Relaxed structures from a DFT study of these cases:
- bulk polar (Pca21) HfO2; stress-free
- bulk bcc Mo; stress-free
- a shorted capacitor of polar (Pca21) HfO2 (001) between Mo(110) electrodes; 10 cation planes thick, bcc Mo strained to fit the film, abrupt single-domain model

They can include metastable forms, forms that only their symmetry keeps from distorting, and reference structures, such as a clean host or a free molecule. Many lattices were held, and may come from another functional. Learned potentials proposed many of the starting structures, and made any amorphous part.

A periodic stack of film and electrode (60 Hf, 55 Mo and 120 O atoms), relaxed in r2SCAN+rVV10 with its third lattice vector free:
235
Lattice="5.2214 0 0 0 15.0354 0 -0.7213 1.2683 36.6586" pbc="T T T"
Hf 5.074 9.993 0.033
O 0.789 6.607 0.531
O 3.363 0.958 0.637
O 3.36 10.972 0.628
O 0.762 1.559 0.688
O 3.441 5.98 0.755
O 0.815 11.585 0.774
O 1.434 8.953 1.068
O 3.983 13.552 1.121
O 1.379 14.045 1.137
O 3.987 3.527 1.152
O 1.379 4.025 1.153
O 4.031 8.591 1.182
Hf 0.182 2.588 2.441
Hf 0.187 7.558 2.406
Hf 2.766 9.967 2.433
Hf 2.784 14.985 2.423
Hf 2.804 4.901 2.472
Hf 0.178 12.645 2.461
O 4.542 0.9 3.136
O 1.937 1.632 3.149
O 1.938 6.62 3.107
O 4.521 10.932 3.118
O 4.557 5.9 3.162
O 1.918 11.644 3.178
O 1.207 8.964 3.63
O 3.859 3.548 3.703
O 1.242 3.967 3.698
O 3.825 8.581 3.669
O 3.834 13.599 3.676
O 1.236 14.009 3.685
Hf 2.452 7.609 4.942
Hf 5.053 9.941 4.938
Hf 2.446 2.599 4.98
Hf 5.065 4.921 4.982
Hf 2.446 12.632 4.97
Hf 5.054 14.958 4.966
O 3.302 0.891 5.646
O 0.689 1.631 5.646
O 3.3 5.9 5.633
O 0.697 6.638 5.63
O 3.308 10.918 5.633
O 0.686 11.653 5.634
O 3.997 3.555 6.226
O 1.388 3.974 6.225
O 4.003 8.567 6.194
O 1.394 8.988 6.178
O 3.999 13.583 6.211
O 1.385 14.002 6.214
Hf 0.182 2.601 7.493
Hf 2.795 4.929 7.488
Hf 0.184 7.614 7.466
Hf 2.794 9.94 7.465
Hf 0.181 12.623 7.477
Hf 2.792 14.951 7.485
O 4.556 5.9 8.144
O 1.942 6.645 8.143
O 4.548 10.91 8.143
O 1.942 11.654 8.139
O 4.551 0.887 8.154
O 1.942 1.632 8.155
O 3.857 3.557 8.742
O 1.247 3.976 8.742
O 3.854 8.566 8.719
O 1.243 8.987 8.713
O 3.854 13.579 8.731
O 1.243 13.997 8.731
Hf 2.448 2.604 10.006
Hf -0.163 4.928 10.002
Hf 2.449 7.615 9.988
Hf -0.163 9.938 9.987
Hf 2.448 12.624 9.993
Hf -0.161 14.951 9.999
O 3.3 0.886 10.664
O 0.689 1.633 10.669
O 3.299 5.898 10.661
O 0.69 6.645 10.657
O 3.3 10.907 10.655
O 0.687 11.655 10.654
O 3.997 8.565 11.241
O 1.386 8.986 11.237
O 3.996 13.579 11.247
O 1.387 13.997 11.247
O 3.997 3.556 11.258
O 1.385 3.976 11.261
Hf 0.186 2.605 12.522
Hf 2.797 4.926 12.52
Hf 0.183 7.611 12.507
Hf 2.793 9.936 12.504
Hf 0.182 12.625 12.507
Hf 2.792 14.953 12.512
O 4.556 0.884 13.174
O 1.945 1.636 13.183
O 4.559 5.891 13.175
O 1.947 6.647 13.168
O 4.554 10.905 13.166
O 1.945 11.657 13.165
O 3.86 3.552 13.778
O 1.25 3.978 13.784
O 3.854 8.563 13.76
O 1.245 8.986 13.757
O 3.856 13.579 13.763
O 1.243 13.998 13.761
Hf 2.445 2.609 15.043
Hf -0.168 4.922 15.041
Hf 2.443 7.607 15.024
Hf -0.167 9.932 15.017
Hf 2.446 12.625 15.016
Hf -0.163 14.957 15.025
O 3.287 0.875 15.674
O 0.678 1.646 15.688
O 3.283 5.878 15.676
O 0.671 6.657 15.664
O 3.289 10.899 15.673
O 0.676 11.663 15.665
O 3.989 3.544 16.301
O 1.377 3.982 16.317
O 3.99 8.559 16.279
O 1.374 8.989 16.275
O 3.988 13.577 16.279
O 1.383 14.001 16.274
Hf 0.185 7.6 17.536
Hf 2.794 9.927 17.524
Hf 0.181 12.621 17.514
Hf 2.797 14.959 17.532
Hf 0.197 2.605 17.559
Hf 2.811 4.935 17.559
O 4.592 0.842 18.144
O 4.604 5.841 18.139
O 1.985 6.695 18.125
O 1.981 1.67 18.167
O 4.56 10.892 18.163
O 1.948 11.667 18.152
O 3.894 3.529 18.826
O 3.86 8.55 18.799
O 1.249 9.007 18.798
O 3.87 13.556 18.808
O 1.259 13.998 18.783
O 1.282 3.999 18.866
Hf 2.405 7.644 20.034
Hf -0.199 9.939 20.032
Hf 2.428 12.583 20.012
Hf -0.17 14.921 20.011
Hf 2.447 2.622 20.065
Hf -0.171 4.929 20.071
O 3.225 5.856 20.509
O 0.624 6.716 20.516
O 3.285 0.844 20.58
O 0.657 1.664 20.581
O 3.223 10.843 20.617
O 0.633 11.666 20.651
O 1.365 13.909 21.304
O 3.93 3.603 21.351
O 3.94 8.533 21.35
O 1.274 9.05 21.356
O 3.932 13.599 21.38
O 1.334 3.927 21.494
Hf 0.059 2.484 22.497
Hf 2.794 5.079 22.471
Hf 0.183 7.602 22.504
Hf 0.146 12.638 22.531
Hf 2.724 14.963 22.5
Hf 2.807 9.826 22.563
O 4.742 5.728 22.796
O 2.114 6.951 22.775
O 3.421 1.744 22.995
O 4.196 11.14 23.029
O 0.86 15.723 22.952
O 1.557 11.308 23.365
Mo -0.311 5.671 24.925
Mo 2.187 7.247 24.899
Mo 0.78 15.312 24.971
Mo 3.258 1.729 25.055
Mo 4.47 8.538 25.125
Mo 1.564 9.889 25.096
Mo 4.115 11.274 25.146
Mo 1.425 12.652 25.081
Mo 3.728 13.991 25.143
Mo 0.314 3.097 25.285
Mo 2.671 4.416 25.254
Mo 3.606 6.502 27.23
Mo 0.752 7.825 27.207
Mo 3.103 9.213 27.242
Mo 4.58 0.993 27.276
Mo 1.727 2.33 27.294
Mo 4.087 3.759 27.303
Mo 1.231 5.179 27.264
Mo 0.283 10.598 27.262
Mo 2.667 11.95 27.262
Mo -0.146 13.331 27.27
Mo 2.208 14.692 27.262
Mo 2.657 4.447 29.431
Mo -0.194 5.824 29.43
Mo 2.18 7.192 29.441
Mo 4.552 8.531 29.44
Mo 1.717 9.89 29.434
Mo 3.163 1.684 29.464
Mo 0.304 3.058 29.451
Mo 4.102 11.268 29.458
Mo 1.253 12.634 29.469
Mo 3.623 13.986 29.465
Mo 0.779 15.348 29.46
Mo 1.704 2.37 31.613
Mo 4.119 3.752 31.619
Mo 1.26 5.114 31.604
Mo 3.596 6.495 31.634
Mo 0.268 10.55 31.63
Mo 0.76 7.874 31.655
Mo 3.133 9.178 31.673
Mo 2.639 11.925 31.658
Mo -0.177 13.351 31.697
Mo 2.191 14.692 31.681
Mo 4.546 16.04 31.69
Mo 2.643 4.33 33.667
Mo -0.086 5.852 33.667
Mo 1.341 12.567 33.712
Mo 3.11 1.789 33.763
Mo 4.137 11.25 33.756
Mo 0.211 3.045 33.874
Mo 2.23 7.06 33.912
Mo 4.427 8.364 33.915
Mo 1.679 9.77 33.854
Mo 3.582 13.878 33.94
Mo 0.78 15.517 33.87
O 0.57 11.195 35.12
O 3.341 9.961 35.278
O 2.611 15.398 35.263
O -0.006 4.631 35.384
O 2.551 5.478 35.428
O -0.096 14.555 35.468
Hf 4.306 6.164 36.546
Hf 1.684 3.903 36.588
Hf 1.842 8.816 36.632
Hf 1.694 13.906 36.584
Hf 4.309 16.236 36.586
